crystal  case  theory  remark  result
cyclo[CH(SiI3)CHCHCHCH] adsorbed on Si-terminated CoSi2(111)  -  rev-vdW-DF2  this method missed its lab check on binding energies  free energy of adsorption with harmonic vibrational contributions at 200 °C and 10 Pa 0.44 eV; free energy of adsorption with harmonic vibrational contributions at 300 °C and 10 Pa 0.77 eV; free energy of adsorption with harmonic vibrational contributions at 400 °C and 10 Pa 1.09 eV
EtOH adsorbed on bare wurtzite ZnO(10-10)  not dissociated, surface concentration 0.75E14 cm-2  r²SCAN+rVV10  -  net Bader charge of the adsorbate 0.03 e; vacuum-level change caused by the adsorbate -0.53 eV
amorphous SiO₂ with 4.1 OH/nm²  reaction O-H* + O-WF5* → (O)2WF4* + HF (later ligand exchange; following O-H* + WF6 → O-WF5* + HF; the grafted W is bonded to one O of the surface), 1.45 nm² surface cell  ωB97M-V//r²SCAN+rVV10  r2SCAN+rVV10 missed its lab check on barriers; one patch of a glass that a learned potential made  activation energy 1.01 eV; reverse barrier from the adsorbed products 0.64 eV
Ru(EtCp)2 adsorbed on fluorinated α-Al2O3(0001), with 15.3 bridging F per nm²  coverage 0.73 per nm², intact  rev-vdW-DF2//r²SCAN+rVV10  not checked against measurements  adsorption energy (negative if bound) -0.55 eV
an N vacancy in a stack of monoclinic ZrO2(010) between TiN(001) electrodes with 5.5 more O per nm²  4.3 Å inside the electrode from interface 1, at a site bonded to 6 Ti, 9.2×10¹³ per cm²  hybrid DFT (HSE06)  one site in one model; not checked against measurements  E_form (EF = electrode Fermi level, μ referenced to molecular N₂) 2.96 eV
ionizing collision of an electron with a free InCl₂(NSi₂H₆) molecule producing InCl(NSi₂H₆) + Cl⁺ + 2e  -  CCSD(T)//ωB97X-D3(BJ)  not checked against measurements  thermochemical threshold at 0 K 16.69 eV
one Si atom + free-standing SV graphene (one C vacancy)  -  RPBE-D3(0) on r²SCAN+rVV10 geometries  r2SCAN+rVV10 missed the one such barrier measured; only between two bound sites, not for getting free; partly strain, at r2SCAN+rVV10's lattice constant  activation energy for crossing the sheet from the site where it lands 1.29 eV
amorphous indium-zinc oxide (1:3 In:Zn)  Zn atom (bonded to 5 O; 3.88 Å from the defect) at an O vacancy holding one H (charge +1; as H on metal; the missing O was bonded to 1 In and 3 Zn; nearest metals In at 1.9 Å, Zn at 2.0 Å, Zn at 2.0 Å, Zn at 2.3 Å and Zn at 3.4 Å)  LAK on r²SCAN geometries  such values missed their lab check; a learned potential made the glass; includes a lasting rearrangement of the glass  ⁶⁷Zn C_Q -22.7 MHz
NH adsorbed on Ir(111) precovered with 7.8 NH per nm²  1.03 nm² cell  optB88-vdW//rev-vdW-DF2  the same calculation in rev-vdW-DF2 missed its lab check on clean surfaces  formation energy (reference species: NH₃(g), H₂(g)) 1.12 eV; adsorption energy difference from the bare surface (positive if weaker) 1.31 eV
gallium(III) nitride  N antisite on the Ga site, charge 0, C3v symmetry, local vibrational mode: the highest of 4 found about its light atoms  DFT (r2SCAN)  the structure may be metastable in r2SCAN; further local modes may be missing; may depend on the cell's size and k-points; may lie within the host's longitudinal optical band  ω_harm 761 cm-1; harmonic frequency ω with nitrogen-15 substituted for the defect's nitrogen-14 atom 755 cm-1
a-InGaZnO₄  Ga atom (neighbours O at 1.84, 1.84, 1.86 and 1.88 Å; nearest metal Ga at 2.98 Å; 2.39 Å from the defect) at interstitial H (charge +1; as a hydroxyl; nearest metals Ga at 2.4 Å, Zn at 2.5 Å, Zn at 2.7 Å, Zn at 2.8 Å and Ga at 2.9 Å)  DFT (r2SCAN)  not checked against measurements; a learned potential made the glass; includes a lasting rearrangement of the glass; without the cell's charged background, about 0.2 eV higher per unit of positive charge; with the core hole its sign may differ  initial-state Ga 1s core-level binding energy shift relative to the Ga average in the defect-free film 0.34 eV; initial-state gallium 1s core-electron binding energy minus that of the same atom without the defect 0.45 eV
gaseous Ir(SiH3)⁻  doublet, anion of: (silyl)iridium  ωB97X-D3(BJ)  -  Ir partial atomic charge (Hirshfeld) -0.56 e; Hirshfeld charge on SiH3 -0.44 e; integrated spin density on the Ir atom (Hirshfeld partitioning) 1.01; spin population on the SiH3 fragment from Hirshfeld analysis -0.01